Simulation summary

* InAlP2 (space group P-4m2), interstitial Mn: DD-RSH-CAM (remark: this charge state isn't settled) r<sub>min</sub>(Mn–P), charge state q = +2 2.45 Å, r<sub>min</sub>(Mn–P), charge state q = +1 2.44 Å